Computed values

With DFT (LDA), we obtain for In3GaAsPSb2 in Cm (biaxial ε∥ = -1%, (001) plane) a strain energy of 1.693 meV per atom and an average in-plane normal stress (+ tensile, − compressive) of -0.971 GPa. Calculations on MgTiF6 in Fm-3m (on the lattice of MgHfF6) with r²SCAN0 yield a calculated VBM–CBM gap of 7.84 eV. Calculations on SrCd2Bi2 in P-3m1 with PET-MAD-S 1.6 (machine-learned potential) yield a single-crystal elastic constant C44 of 10.57 GPa, a VRH Poisson's ratio of 0.308, a polycrystalline P-wave velocity of 2.769 km s⁻¹, a S-wave velocity of the polycrystalline material of 1.459 km s⁻¹ and a Debye temperature from elastic constants of 151.6 K. Calculations on LaAg3Al2 in P6/mmm with DFT-PBEsol yield a ρλ along the c-axis of 11.48 10⁻¹⁶ Ω m². With WC, we obtain for La4Hg3Zn in P4/mmm (under 8 GPa) an electronic DOS in a window of about ±0.2 eV centered on the Fermi energy of 0.897 states/eV per atom. With DFT (r2SCAN), we obtain for Cr3WSb8 in P422 (biaxially strained by -3.6% in the (110) plane, cell otherwise fixed) a mean nearest-neighbor separation of 2.811 Å, a shortest Cr nearest-neighbour distance of 2.777 Å and a longest Cr bond length in the first coordination shell of 2.909 Å. Calculations on Sr2Zn in I4/mcm with hybrid DFT (HSE06) yield a calculated VBM–CBM gap of 0.00 eV. Calculations on Ti4Ru4C3N in I4mm with HISS yield a volume per atom of 11.0 Å³/atom. Calculations on Pt2S3Te in P3m1 with HSE06+D3(BJ) (remark: doubtful: it relaxed to a cell whose proportions differ from the given one's by over 8%) yield a formation enthalpy of -0.46 eV atom⁻¹. Calculations on ScInSe2O6F2 in Pm with SevenNet-0 (machine-learned potential) (remark: doubtful: the cell is unstable against strain in DFT) yield an incompressibility of 68 GPa. Calculations on P2Te2O7 in C2/m with hybrid DFT (HSE06) yield a calculated VBM–CBM gap of 2.65 eV. With hybrid DFT (HSE06), we obtain for Na2Te in Fm-3m a calculated VBM–CBM gap of 2.91 eV. Calculations on Ge2TeS2Se in Cm with PET-OMAD-S+D3(BJ) (machine-learned potential) (remark: doubtful: it relaxed to a cell whose proportions differ from the given one's by over 8%) yield a volume per atom of 26.1 Å³/atom. With hybrid DFT (HSE06), we obtain for TiV4W in F-43m (+2% biaxial strain in the (001) plane, other dimensions held) (remark: doubtful: the cells may differ in a second way, such as a distortion that only some of them made, so their differences needn't come from the stated change) an electronic DOS in a window of about ±0.2 eV centered on the Fermi energy of 0.691 states/eV per atom, a strain energy of 6.763 meV per atom and an average in-plane normal stress (+ tensile, − compressive) of 6.560 GPa. With hybrid DFT (HSE06), we obtain for Mo5W3 in Cmmm a calculated VBM–CBM gap of 0.00 eV. Calculations on Ca4ZnO5 in I4 with hybrid DFT (HSE06) yield a calculated smallest direct gap of 4.908 eV. With hybrid DFT (HSE06), we obtain for half-Heusler MgPtSb (remark: doubtful: it includes the strain energy of another functional's geometry) a formation enthalpy of -0.85 eV atom⁻¹. Calculations on NaAlPH in P6_3mc (under 7.5 GPa) with DFT (r2SCAN) yield a volumetric change of -13.20 %. With hybrid DFT (HSE06), we obtain for CsAcSeTe in R3m (uniaxial [0001] strain of -2.4%, laterally clamped) a calculated smallest direct gap of 3.038 eV, a strain energy of 3.378 meV per atom and a uniaxial tensile stress (negative in compression) of -1.078 GPa. With MS-PBEl, we obtain for TaTiRu3 in Cmcm a volume per atom of 15.0 Å³/atom. Calculations on In2Ga4NP4As in P1 (biaxial ε∥ = -1%, (100) plane) with hybrid DFT (HSE06) yield a calculated smallest direct gap of 1.107 eV, a strain energy of 2.079 meV per atom and an average in-plane normal stress (+ tensile, − compressive) of -1.635 GPa. With DFT-PBEsol, we obtain for Cs2PbCl5Br in I4mm an incompressibility of 11 GPa. Calculations on YBi3O4Se2 in Amm2 (-0.5% biaxial strain in the (001) plane) with DFT (r2SCAN) yield a volume per atom of 18.2 Å³/atom. With DFT (r2SCAN), we obtain for ScTe in P-6m2 a basal-plane ρe-ph at 300 K of 57.54 μΩ cm, a phonon-induced electrical resistivity in the c direction at 300 K of 70.83 μΩ cm, a λ of 0.617 and an electronic mean free path at T = 300 K of 2.310 nm.